Crystal; Symmetry; System; Theory; Remark; Result
AuSn4InSb4; P2, No. 3; pressurized to 3 GPa; DFT (r2SCAN); doubtful: this method may have relaxed the cell to another structure than the given one; density of states within about 0.2 eV of the Fermi energy 0.420 states/eV per atom
MgHg5S6; R32, No. 155; in the unit cell of MgHg5Se6; PBE0; doubtful; theoretical energy gap 1.2 eV